Simulation summary

DFT (r2SCAN) predicts that the (0001) surface of NaTa2N3 (P63/mmc) (remark: may be polar) has a surface energy σ of 1.22 J m-2.